Ge<sub>2</sub>VBiS<sub>5</sub> in P3m1, at p = 1.5 GPa | DFT (LDA) | net magnetic moment μ 0.2 μ_B/atom
SbFeO3 in R3m, +1.5% uniaxial strain along [0001], other dimensions held | DFT-PBE | net magnetic moment μ 0.0 μ_B/atom
Fe<sub>2</sub>Co<sub>7</sub>Ni intermetallic in P3m1, +4.5% biaxial strain in (0001), no Poisson relaxation | DFT-PBE | net magnetic moment μ 1.8 μ_B/atom
CrTaN<sub>2</sub> (chromium tantalum nitride) in R-3m | hybrid DFT (HSE06) | net magnetic moment μ 0.5 μ_B/atom
MnFe<sub>2</sub>NiO<sub>6</sub> (manganese iron nickel oxide) in P-1 | DFT (r2SCAN) | net magnetic moment μ 0.1 μ_B/atom
CrFePd2P2 in P-62m, on the lattice of CrFeNi2P2 | DFT-PBEsol | net magnetic moment μ 0.5 μ_B/atom
CoRu<sub>3</sub>AgCd<sub>3</sub> intermetallic in P4mm | DFT (r2SCAN) | net magnetic moment μ 0.6 μ_B/atom
Ge2VSbTe5 in P3m1 | HSE03 | net magnetic moment μ 0.2 μ_B/atom
CsGe<sub>3</sub>VO<sub>9</sub> in P-6c2 | DFT (r2SCAN) | net magnetic moment μ 0.0 μ_B/atom
cubic perovskite LaMnO<sub>3</sub>, at p = 2 GPa | DFT-PBE | net magnetic moment μ 0.7 μ_B/atom
CoAg<sub>2</sub>Cu intermetallic in P-6m2, biaxial ε<sub>∥</sub> = -0.5%, (0001) plane | WC | net magnetic moment μ 0.5 μ_B/atom
HgCo5O6 in P3m1, at 8 GPa | DFT (r2SCAN) | net magnetic moment μ 1.3 μ_B/atom